Computed values

MoSeTe (P6̄m2) by PBE+D3(BJ) => C13 15.08 GPa, C33 69.72 GPa, C44 27.15 GPa, Poisson's ratio (Hill) 0.189